TiTa3NbC4 (Cm); HSE06 (remark: doubtful: it includes the strain energy of another functional's geometry); formation energy: -0.8 eV per atom